Relaxed structures from a DFT study of Sc on Ag's site at the 1/2⟨110⟩ edge dislocation in Ag (Fm-3m)

They can include metastable forms and reference structures, such as a clean host or a free molecule. Learned potentials proposed many of the starting structures, and made any amorphous part.

The defect in the dipole's cell (Ag743Sc), relaxed in PBEsol with the first 502 atoms held:
744
Lattice="44.7243 0 0 0.0742 28.0606 2.4825 0 0 9.93" pbc="T T T"
Ag 17.828 1.309 0.727
Ag 14.84 1.382 0.706
Ag 21.371 8.113 0.733
Ag 26.768 0.944 0.816
Ag 29.738 0.881 0.825
Ag 32.713 0.858 0.827
Ag 35.686 0.871 0.828
Ag 38.652 0.923 0.821
Ag 41.619 1.02 0.801
Ag 23.794 1.052 0.793
Ag 20.813 1.187 0.76
Ag 2.205 8.219 0.763
Ag 18.615 8.267 0.823
Ag 4.942 8.344 0.886
Ag 15.89 8.344 0.969
Ag 7.666 8.354 1.034
Ag 10.408 8.318 1.119
Ag 13.159 8.323 1.093
Ag 7.291 3.689 1.427
Ag 10.323 3.689 1.405
Ag 13.361 3.683 1.412
Ag 16.388 3.652 1.448
Ag 22.384 3.413 1.539
Ag 1.283 3.509 1.516
Ag 19.396 3.549 1.497
Ag 4.277 3.631 1.471
Ag 28.517 10.221 1.529
Ag 31.339 10.193 1.513
Ag 34.165 10.188 1.512
Ag 36.99 10.206 1.524
Ag 39.812 10.262 1.542
Ag 28.304 3.215 1.581
Ag 31.247 3.175 1.585
Ag 34.188 3.17 1.587
Ag 37.128 3.201 1.586
Ag 25.353 3.294 1.567
Ag 40.073 3.27 1.574
Ag 43.03 3.377 1.551
Ag 25.702 10.288 1.553
Ag 22.903 10.407 1.585
Ag 42.62 10.367 1.566
Ag 20.121 10.562 1.635
Ag 39.712 17.345 1.584
Ag 25.831 17.373 1.585
Ag 17.342 10.686 1.708
Ag 23.053 17.515 1.652
Ag 20.268 17.665 1.696
Ag 17.464 17.769 1.726
Ag 14.562 10.723 1.789
Ag 8.808 5.973 2.09
Ag 11.844 5.965 2.076
Ag 14.892 5.957 2.115
Ag 32.773 19.72 2.148
Ag 17.975 5.896 2.209
Ag 5.738 5.956 2.161
Ag 30.025 19.703 2.204
Ag 35.52 19.691 2.205
Ag 41.464 5.625 2.344
Ag 23.972 5.651 2.331
Ag 44.409 5.737 2.311
Ag 21.005 5.773 2.288
Ag 2.676 5.865 2.253
Ag 32.761 12.556 2.338
Ag 27.299 19.698 2.344
Ag 38.246 19.675 2.345
Ag 29.819 5.511 2.363
Ag 32.726 5.492 2.366
Ag 35.631 5.503 2.367
Ag 38.542 5.545 2.361
Ag 26.904 5.562 2.354
Ag 27.154 12.611 2.386
Ag 29.958 12.569 2.353
Ag 35.565 12.558 2.35
Ag 38.371 12.588 2.378
Ag 24.356 12.707 2.422
Ag 41.173 12.672 2.41
Ag 21.567 12.853 2.458
Ag 18.78 12.996 2.5
Ag 24.57 19.807 2.48
Ag 40.269 26.726 2.541
Ag 25.29 26.754 2.535
Ag 22.306 26.885 2.501
Ag 19.326 27.015 2.471
Ag 16.354 27.112 2.452
Ag 15.985 13.076 2.55
Ag 21.801 19.961 2.551
Ag 18.983 20.08 2.573
Ag 31.277 26.631 2.572
Ag 34.289 26.625 2.573
Ag 37.287 26.649 2.564
Ag 28.276 26.666 2.561
Ag 19.32 1.252 3.226
Ag 13.339 1.399 3.183
Ag 16.335 1.353 3.197
Ag 31.307 7.837 3.17
Ag 34.17 7.833 3.171
Ag 25.595 7.933 3.179
Ag 28.447 7.867 3.174
Ag 37.033 7.854 3.174
Ag 39.893 7.911 3.177
Ag 22.768 8.042 3.195
Ag 42.737 8.008 3.181
Ag 0.821 8.142 3.21
Ag 28.582 14.949 3.192
Ag 31.373 14.935 3.154
Ag 34.161 14.929 3.153
Ag 36.953 14.933 3.188
Ag 25.787 15.014 3.243
Ag 39.749 14.986 3.238
Ag 28.253 0.907 3.305
Ag 31.225 0.865 3.309
Ag 34.2 0.86 3.31
Ag 37.169 0.891 3.308
Ag 25.282 0.993 3.289
Ag 40.134 0.966 3.295
Ag 22.304 1.118 3.26
Ag 43.105 1.082 3.269
Ag 19.987 8.192 3.252
Ag 3.578 8.291 3.299
Ag 22.998 15.146 3.287
Ag 20.211 15.298 3.324
Ag 17.251 8.322 3.375
Ag 6.304 8.363 3.445
Ag 17.415 15.407 3.36
Ag 20.63 22.358 3.43
Ag 17.692 22.455 3.404
Ag 14.527 8.338 3.522
Ag 23.609 22.231 3.481
Ag 9.034 8.334 3.572
Ag 11.785 8.315 3.603
Ag 26.657 22.117 3.568
Ag 38.895 22.092 3.571
Ag 29.737 22.073 3.653
Ag 32.779 22.068 3.678
Ag 35.819 22.06 3.653
Ag 5.781 3.67 3.93
Ag 8.806 3.692 3.894
Ag 11.843 3.686 3.887
Ag 14.876 3.675 3.91
Ag 32.771 17.316 3.92
Ag 35.542 17.3 3.949
Ag 23.871 3.349 4.037
Ag 41.549 3.32 4.047
Ag 44.516 3.442 4.017
Ag 20.892 3.481 4.002
Ag 2.778 3.575 3.977
Ag 17.894 3.609 3.955
Ag 27.108 10.249 4.022
Ag 29.928 10.204 4.002
Ag 32.752 10.188 3.993
Ag 35.578 10.193 3.999
Ag 38.402 10.228 4.015
Ag 24.3 10.341 4.05
Ag 41.218 10.309 4.035
Ag 27.222 17.332 4.026
Ag 30.001 17.311 3.951
Ag 38.321 17.31 4.025
Ag 26.83 3.249 4.058
Ag 29.776 3.19 4.066
Ag 32.718 3.168 4.068
Ag 35.658 3.181 4.069
Ag 38.599 3.23 4.064
Ag 44.016 10.436 4.065
Ag 21.511 10.482 4.09
Ag 24.442 17.438 4.104
Ag 18.733 10.634 4.151
Ag 15.952 10.715 4.233
Ag 21.663 17.594 4.159
Ag 18.868 17.723 4.195
Ag 22.225 24.591 4.223
Ag 19.252 24.716 4.192
Ag 13.175 10.72 4.3
Ag 31.262 24.349 4.346
Ag 34.299 24.343 4.347
Ag 28.23 24.369 4.316
Ag 37.328 24.352 4.319
Ag 25.218 24.456 4.268
Ag 16.433 5.937 4.64
Ag 7.278 5.972 4.6
Ag 10.327 5.968 4.559
Ag 13.363 5.963 4.571
Ag 31.397 19.716 4.645
Ag 34.149 19.71 4.645
Ag 19.499 5.839 4.736
Ag 4.199 5.92 4.693
Ag 28.363 5.532 4.842
Ag 31.273 5.498 4.847
Ag 34.178 5.494 4.849
Ag 37.086 5.52 4.848
Ag 25.441 5.602 4.827
Ag 40.001 5.581 4.837
Ag 22.495 5.708 4.795
Ag 42.932 5.678 4.812
Ag 1.173 5.801 4.769
Ag 31.359 12.56 4.825
Ag 34.163 12.555 4.823
Ag 36.968 12.568 4.845
Ag 28.661 19.69 4.751
Ag 36.885 19.673 4.752
Ag 28.556 12.584 4.85
Ag 39.773 12.623 4.877
Ag 25.754 12.651 4.886
Ag 22.96 12.776 4.922
Ag 25.937 19.738 4.901
Ag 17.839 27.069 4.942
Ag 20.174 12.93 4.96
Ag 17.383 13.045 5.007
Ag 23.192 19.886 5.006
Ag 20.397 20.026 5.048
Ag 26.782 26.703 5.033
Ag 38.779 26.68 5.037
Ag 23.798 26.817 5.001
Ag 20.815 26.952 4.968
Ag 29.774 26.643 5.051
Ag 32.783 26.625 5.056
Ag 35.791 26.632 5.053
Ag 32.767 14.932 5.63
Ag 35.556 14.927 5.65
Ag 20.813 1.187 5.725
Ag 17.828 1.309 5.692
Ag 14.84 1.382 5.671
Ag 29.877 7.848 5.654
Ag 32.739 7.832 5.652
Ag 35.602 7.84 5.655
Ag 27.019 7.895 5.659
Ag 38.464 7.878 5.658
Ag 24.177 7.982 5.667
Ag 41.318 7.954 5.66
Ag 21.371 8.113 5.698
Ag 44.147 8.07 5.673
Ag 2.206 8.219 5.728
Ag 29.979 14.938 5.652
Ag 38.352 14.95 5.695
Ag 27.184 14.973 5.7
Ag 24.391 15.073 5.749
Ag 26.768 0.944 5.781
Ag 29.738 0.881 5.79
Ag 32.713 0.858 5.792
Ag 35.686 0.87 5.793
Ag 38.651 0.923 5.786
Ag 41.619 1.02 5.766
Ag 23.794 1.052 5.758
Ag 18.615 8.267 5.788
Ag 21.605 15.224 5.789
Ag 18.814 15.36 5.824
Ag 4.942 8.344 5.851
Ag 15.89 8.344 5.934
Ag 22.113 22.297 5.934
Ag 19.157 22.411 5.897
Ag 7.666 8.354 5.999
Ag 25.123 22.168 6.002
Ag 10.408 8.318 6.084
Ag 13.159 8.323 6.058
Ag 28.201 22.086 6.099
Ag 37.353 22.067 6.1
Ag 31.261 22.07 6.155
Ag 34.295 22.064 6.155
Ag 4.277 3.631 6.436
Ag 7.291 3.689 6.392
Ag 10.324 3.689 6.37
Ag 13.361 3.683 6.378
Ag 16.388 3.652 6.413
Ag 31.386 17.315 6.411
Ag 34.156 17.31 6.41
Ag 28.304 3.215 6.546
Ag 25.353 3.294 6.532
Ag 40.073 3.27 6.54
Ag 22.384 3.413 6.504
Ag 43.03 3.377 6.516
Ag 1.283 3.509 6.481
Ag 19.396 3.549 6.462
Ag 28.517 10.221 6.494
Ag 31.34 10.193 6.478
Ag 34.165 10.188 6.477
Ag 36.99 10.206 6.489
Ag 25.702 10.289 6.518
Ag 39.812 10.262 6.507
Ag 42.62 10.367 6.531
Ag 28.612 17.314 6.467
Ag 36.931 17.296 6.466
Ag 39.712 17.345 6.549
Ag 25.831 17.373 6.55
Ag 31.247 3.175 6.55
Ag 34.188 3.17 6.552
Ag 37.128 3.201 6.55
Ag 22.903 10.407 6.55
Ag 20.121 10.562 6.6
Ag 23.053 17.515 6.617
Ag 17.343 10.687 6.673
Ag 20.268 17.665 6.661
Ag 17.464 17.769 6.691
Ag 23.719 24.522 6.727
Ag 20.736 24.657 6.689
Ag 17.773 24.765 6.664
Ag 14.563 10.723 6.754
Ag 32.781 24.347 6.833
Ag 35.816 24.342 6.819
Ag 26.722 24.403 6.775
Ag 29.744 24.354 6.817
Ag 38.835 24.379 6.779
Ag 11.843 5.965 7.041
Ag 5.738 5.956 7.126
Ag 8.807 5.973 7.055
Ag 14.893 5.957 7.08
Ag 32.773 19.72 7.113
Ag 2.676 5.865 7.218
Ag 17.974 5.896 7.174
Ag 30.026 19.703 7.169
Ag 35.52 19.691 7.17
Ag 29.819 5.511 7.328
Ag 32.726 5.492 7.331
Ag 35.631 5.503 7.332
Ag 38.542 5.546 7.326
Ag 26.904 5.562 7.319
Ag 41.464 5.625 7.309
Ag 23.972 5.651 7.296
Ag 44.409 5.737 7.276
Ag 21.005 5.773 7.252
Ag 29.958 12.569 7.318
Ag 32.761 12.556 7.303
Ag 35.565 12.558 7.314
Ag 38.371 12.589 7.343
Ag 27.299 19.698 7.309
Ag 38.246 19.675 7.31
Ag 27.154 12.611 7.351
Ag 24.356 12.707 7.386
Ag 41.173 12.673 7.375
Ag 21.567 12.853 7.423
Ag 24.57 19.807 7.445
Ag 19.326 27.015 7.436
Ag 16.354 27.112 7.416
Ag 18.78 12.996 7.465
Ag 15.985 13.076 7.515
Ag 21.801 19.961 7.516
Ag 18.983 20.08 7.538
Ag 31.277 26.631 7.537
Ag 34.289 26.625 7.538
Ag 37.287 26.649 7.529
Ag 28.276 26.666 7.526
Ag 40.269 26.726 7.506
Ag 25.29 26.754 7.5
Ag 22.306 26.885 7.466
Ag 13.339 1.398 8.148
Ag 31.307 7.837 8.135
Ag 34.17 7.833 8.136
Ag 25.595 7.933 8.144
Ag 28.447 7.867 8.139
Ag 37.033 7.854 8.139
Ag 39.893 7.911 8.141
Ag 42.737 8.008 8.146
Ag 31.374 14.934 8.119
Ag 34.161 14.929 8.118
Ag 22.304 1.118 8.225
Ag 43.105 1.082 8.234
Ag 19.32 1.252 8.191
Ag 16.335 1.353 8.162
Ag 22.768 8.043 8.16
Ag 0.821 8.142 8.175
Ag 19.987 8.192 8.217
Ag 28.582 14.949 8.157
Ag 36.954 14.932 8.153
Ag 25.787 15.014 8.208
Ag 39.749 14.986 8.203
Ag 28.253 0.907 8.27
Ag 31.225 0.865 8.274
Ag 34.2 0.86 8.275
Ag 37.169 0.891 8.273
Ag 25.282 0.993 8.254
Ag 40.134 0.966 8.26
Ag 3.578 8.291 8.264
Ag 17.251 8.322 8.34
Ag 22.998 15.146 8.252
Ag 20.211 15.298 8.289
Ag 17.414 15.407 8.325
Ag 6.304 8.363 8.41
Ag 23.609 22.231 8.445
Ag 20.63 22.358 8.395
Ag 17.692 22.455 8.369
Ag 9.034 8.333 8.537
Ag 14.527 8.338 8.487
Ag 26.657 22.117 8.533
Ag 38.895 22.092 8.536
Ag 11.785 8.315 8.568
Ag 29.736 22.073 8.618
Ag 32.778 22.068 8.644
Ag 35.819 22.06 8.618
Ag 2.778 3.575 8.942
Ag 17.894 3.609 8.92
Ag 5.782 3.67 8.895
Ag 8.805 3.692 8.86
Ag 11.843 3.686 8.852
Ag 14.877 3.675 8.874
Ag 30 17.311 8.915
Ag 32.771 17.316 8.884
Ag 35.542 17.3 8.913
Ag 26.83 3.249 9.023
Ag 29.776 3.19 9.031
Ag 32.718 3.168 9.033
Ag 35.658 3.181 9.034
Ag 38.599 3.23 9.029
Ag 23.871 3.349 9.002
Ag 41.55 3.319 9.012
Ag 44.516 3.442 8.982
Ag 20.893 3.481 8.967
Ag 27.108 10.249 8.987
Ag 29.928 10.204 8.967
Ag 32.752 10.188 8.958
Ag 35.578 10.193 8.964
Ag 38.402 10.228 8.98
Ag 24.3 10.341 9.015
Ag 41.218 10.309 9
Ag 44.016 10.436 9.03
Ag 27.222 17.332 8.99
Ag 38.321 17.309 8.989
Ag 21.51 10.483 9.055
Ag 18.732 10.634 9.116
Ag 24.442 17.438 9.068
Ag 21.663 17.594 9.123
Ag 15.952 10.715 9.198
Ag 18.868 17.723 9.159
Ag 25.218 24.456 9.233
Ag 22.225 24.591 9.188
Ag 19.252 24.716 9.157
Ag 13.175 10.721 9.265
Ag 31.262 24.349 9.311
Ag 34.3 24.343 9.312
Ag 28.231 24.369 9.281
Ag 37.328 24.352 9.284
Ag 10.328 5.968 9.524
Ag 13.363 5.963 9.535
Ag 16.434 5.937 9.606
Ag 7.278 5.973 9.566
Ag 31.397 19.716 9.609
Ag 34.149 19.71 9.609
Ag 1.173 5.801 9.734
Ag 19.5 5.839 9.701
Ag 4.199 5.92 9.658
Ag 28.661 19.69 9.715
Ag 36.885 19.673 9.716
Ag 28.363 5.532 9.807
Ag 31.273 5.498 9.812
Ag 34.178 5.494 9.814
Ag 37.086 5.52 9.813
Ag 25.441 5.602 9.792
Ag 40.001 5.581 9.802
Ag 22.495 5.708 9.76
Ag 42.932 5.678 9.777
Ag 28.556 12.584 9.816
Ag 31.36 12.56 9.79
Ag 34.163 12.555 9.788
Ag 36.968 12.568 9.81
Ag 39.773 12.623 9.842
Ag 25.754 12.651 9.851
Ag 22.961 12.776 9.887
Ag 20.174 12.93 9.925
Ag 25.937 19.739 9.865
Ag 20.815 26.952 9.932
Ag 17.839 27.069 9.906
Ag 17.383 13.045 9.972
Ag 23.192 19.886 9.97
Ag 20.397 20.026 10.012
Ag 29.774 26.643 10.015
Ag 32.783 26.625 10.02
Ag 35.791 26.632 10.017
Ag 26.782 26.703 9.997
Ag 38.779 26.68 10.001
Ag 23.798 26.817 9.965
Ag 29.877 7.848 10.619
Ag 32.739 7.832 10.617
Ag 35.602 7.84 10.62
Ag 27.019 7.895 10.624
Ag 38.464 7.878 10.623
Ag 24.177 7.982 10.632
Ag 41.318 7.954 10.625
Ag 44.147 8.07 10.638
Ag 29.979 14.938 10.616
Ag 32.767 14.932 10.595
Ag 35.557 14.928 10.613
Ag 38.352 14.95 10.66
Ag 27.184 14.973 10.664
Ag 24.391 15.073 10.713
Ag 21.605 15.224 10.753
Ag 18.814 15.36 10.788
Ag 22.113 22.297 10.898
Ag 19.158 22.411 10.861
Ag 25.123 22.168 10.966
Ag 28.2 22.085 11.064
Ag 31.261 22.07 11.119
Ag 34.295 22.064 11.119
Ag 37.354 22.067 11.065
Ag 28.612 17.314 11.432
Ag 31.387 17.315 11.375
Ag 34.156 17.31 11.374
Ag 36.93 17.296 11.43
Ag 17.773 24.765 11.628
Ag 26.722 24.403 11.739
Ag 38.835 24.379 11.743
Ag 23.719 24.522 11.691
Ag 20.736 24.657 11.653
Ag 32.781 24.346 11.797
Ag 35.816 24.342 11.783
Ag 29.744 24.354 11.781
Ag 2.852 1.279 0.738
Ag 5.831 1.374 0.709
Ag 8.822 1.408 0.698
Ag 11.837 1.411 0.7
Ag 44.591 1.152 0.773
Ag 0.684 10.512 1.605
Ag 3.462 10.659 1.668
Ag 42.488 17.479 1.653
Ag 0.551 17.631 1.697
Ag 3.356 17.751 1.722
Ag 14.648 17.822 1.748
Ag 6.243 10.731 1.75
Ag 9.02 10.73 1.817
Ag 11.79 10.717 1.832
Ag 6.172 17.801 1.754
Ag 8.995 17.846 1.755
Ag 11.822 17.843 1.76
Ag 43.965 12.809 2.443
Ag 7.436 27.155 2.443
Ag 10.416 27.186 2.447
Ag 13.384 27.163 2.446
Ag 2.026 12.959 2.482
Ag 4.818 13.066 2.53
Ag 40.975 19.774 2.483
Ag 43.249 26.848 2.509
Ag 1.495 26.99 2.48
Ag 4.472 27.09 2.453
Ag 7.613 13.103 2.579
Ag 10.404 13.103 2.605
Ag 13.192 13.099 2.594
Ag 43.741 19.926 2.559
Ag 1.829 20.054 2.57
Ag 4.679 20.14 2.594
Ag 7.559 20.188 2.596
Ag 10.424 20.204 2.578
Ag 13.28 20.193 2.587
Ag 16.136 20.155 2.579
Ag 1.36 1.217 3.238
Ag 4.34 1.331 3.207
Ag 7.324 1.395 3.187
Ag 10.328 1.411 3.18
Ag 42.539 15.107 3.281
Ag 0.603 15.262 3.318
Ag 3.396 15.385 3.352
Ag 6.199 15.441 3.397
Ag 9.003 15.478 3.41
Ag 11.807 15.477 3.414
Ag 14.612 15.459 3.393
Ag 0.19 22.327 3.436
Ag 3.127 22.433 3.406
Ag 6.053 22.5 3.381
Ag 8.968 22.539 3.39
Ag 11.873 22.542 3.391
Ag 14.777 22.515 3.392
Ag 41.939 22.198 3.485
Ag 2.073 10.59 4.116
Ag 41.1 17.404 4.104
Ag 4.852 10.707 4.189
Ag 43.879 17.556 4.159
Ag 1.948 17.695 4.193
Ag 4.761 17.787 4.221
Ag 7.584 17.833 4.239
Ag 10.411 17.846 4.242
Ag 13.236 17.835 4.237
Ag 16.057 17.8 4.22
Ag 43.326 24.556 4.231
Ag 1.573 24.685 4.197
Ag 4.529 24.783 4.171
Ag 7.473 24.844 4.164
Ag 16.299 24.805 4.175
Ag 10.415 24.867 4.168
Ag 13.355 24.854 4.171
Ag 7.633 10.736 4.271
Ag 10.406 10.72 4.315
Ag 40.337 24.427 4.272
Ag 42.57 12.735 4.908
Ag 0.633 12.887 4.943
Ag 39.609 19.71 4.902
Ag 2.988 27.042 4.946
Ag 5.954 27.134 4.922
Ag 14.87 27.143 4.93
Ag 8.922 27.172 4.924
Ag 11.896 27.173 4.928
Ag 3.421 13.02 4.987
Ag 6.216 13.085 5.042
Ag 42.351 19.851 5.011
Ag 41.758 26.785 5.008
Ag 44.739 26.916 4.976
Ag 9.01 13.104 5.079
Ag 11.798 13.102 5.086
Ag 14.588 13.091 5.057
Ag 0.421 19.994 5.052
Ag 3.242 20.1 5.061
Ag 17.561 20.122 5.059
Ag 6.118 20.167 5.062
Ag 9.001 20.198 5.065
Ag 11.848 20.2 5.067
Ag 14.709 20.178 5.064
Ag 44.594 1.149 5.736
Ag 2.852 1.277 5.704
Ag 5.831 1.372 5.676
Ag 8.823 1.407 5.664
Ag 11.835 1.407 5.663
Ag 41.146 15.038 5.743
Ag 43.931 15.183 5.782
Ag 1.996 15.328 5.817
Ag 4.796 15.427 5.852
Ag 16.014 15.438 5.86
Ag 7.602 15.471 5.883
Ag 10.407 15.477 5.898
Ag 13.211 15.469 5.888
Ag 43.435 22.263 5.94
Ag 1.668 22.381 5.901
Ag 4.596 22.471 5.872
Ag 7.508 22.523 5.866
Ag 10.416 22.542 5.872
Ag 13.323 22.532 5.874
Ag 16.233 22.489 5.879
Ag 40.426 22.137 6.005
Ag 0.683 10.51 6.568
Ag 3.463 10.657 6.633
Ag 42.488 17.478 6.617
Ag 6.002 24.831 6.637
Ag 8.941 24.859 6.648
Ag 6.243 10.728 6.717
Ag 0.546 17.629 6.661
Ag 3.348 17.745 6.687
Ag 6.171 17.816 6.715
Ag 9.001 17.84 6.721
Ag 11.827 17.841 6.723
Ag 14.648 17.822 6.712
Ag 41.834 24.489 6.732
Ag 0.094 24.621 6.694
Ag 3.056 24.738 6.665
Ag 14.826 24.834 6.654
Ag 11.882 24.862 6.652
Ag 9.02 10.727 6.782
Ag 11.792 10.714 6.796
Ag 43.964 12.809 7.408
Ag 2.022 12.951 7.445
Ag 40.975 19.774 7.448
Ag 1.503 26.981 7.442
Ag 4.473 27.089 7.417
Ag 7.437 27.154 7.407
Ag 10.408 27.176 7.408
Ag 13.383 27.162 7.41
Ag 4.818 13.064 7.493
Ag 7.614 13.102 7.542
Ag 43.741 19.925 7.518
Ag 1.829 20.05 7.548
Ag 4.68 20.138 7.53
Ag 7.558 20.185 7.531
Ag 13.279 20.192 7.545
Ag 16.136 20.154 7.545
Ag 43.25 26.848 7.473
Ag 10.408 13.093 7.569
Ag 13.193 13.098 7.559
Ag 10.423 20.2 7.556
Ag 10.327 1.41 8.144
Ag 1.361 1.216 8.202
Ag 4.34 1.331 8.172
Ag 7.325 1.395 8.151
Ag 42.54 15.107 8.246
Ag 0.599 15.258 8.283
Ag 3.387 15.369 8.312
Ag 6.053 22.514 8.346
Ag 6.199 15.447 8.351
Ag 9.012 15.461 8.371
Ag 11.81 15.474 8.379
Ag 14.612 15.459 8.359
Ag 41.939 22.198 8.448
Ag 0.196 22.325 8.399
Ag 3.137 22.429 8.371
Ag 8.958 22.534 8.354
Ag 11.867 22.54 8.354
Ag 14.777 22.514 8.357
Ag 2.074 10.59 9.081
Ag 41.101 17.404 9.068
Ag 43.878 17.557 9.126
Ag 4.529 24.787 9.138
Ag 7.473 24.847 9.13
Ag 16.298 24.805 9.14
Ag 10.412 24.865 9.132
Ag 13.354 24.853 9.133
Ag 4.852 10.707 9.155
Ag 7.633 10.736 9.236
Ag 1.945 17.692 9.156
Ag 4.752 17.771 9.175
Ag 7.593 17.819 9.194
Ag 10.414 17.842 9.205
Ag 13.237 17.835 9.204
Ag 16.057 17.8 9.184
Ag 40.337 24.427 9.238
Ag 43.327 24.556 9.193
Ag 1.576 24.684 9.161
Ag 10.405 10.72 9.281
Ag 42.57 12.735 9.874
Ag 0.632 12.885 9.909
Ag 39.603 19.71 9.867
Ag 44.738 26.916 9.939
Ag 2.989 27.04 9.912
Ag 5.955 27.131 9.892
Ag 14.87 27.143 9.894
Ag 8.922 27.17 9.89
Ag 11.896 27.174 9.891
Ag 3.421 13.021 9.952
Ag 6.216 13.089 10.003
Ag 9.01 13.105 10.044
Ag 14.588 13.091 10.022
Ag 42.342 19.851 9.975
Ag 0.399 19.994 10.018
Ag 3.241 20.101 10.025
Ag 17.566 20.122 10.024
Sc 6.119 20.167 10.029
Ag 9.001 20.198 10.03
Ag 11.87 20.2 10.032
Ag 14.716 20.178 10.029
Ag 41.759 26.784 9.972
Ag 11.799 13.1 10.052
Ag 41.146 15.038 10.708
Ag 43.933 15.183 10.749
Ag 1.997 15.329 10.782
Ag 4.796 15.423 10.817
Ag 16.014 15.439 10.824
Ag 7.601 15.466 10.848
Ag 4.583 22.485 10.849
Ag 7.521 22.54 10.843
Ag 10.42 22.545 10.838
Ag 13.323 22.532 10.837
Ag 16.233 22.49 10.844
Ag 10.406 15.478 10.862
Ag 13.21 15.469 10.856
Ag 43.435 22.262 10.902
Ag 1.662 22.385 10.867
Ag 40.428 22.137 10.97
Ag 3.041 24.754 11.637
Ag 6.002 24.825 11.613
Ag 14.825 24.834 11.619
Ag 8.956 24.877 11.62
Ag 11.885 24.866 11.616
Ag 41.835 24.488 11.697
Ag 0.089 24.624 11.659
